With r2SCAN meta-GGA, we obtain for an O vacancy with added H and F near the interface of amorphous SiO2 on amorphous InGaZnO4 (1.2 Å into the amorphous InGaZnO4 from interface 2) (remark: one site in one model; shallow levels aren't counted) an equilibrium charge state over the entire bandgap of amorphous InGaZnO4 of 2 e.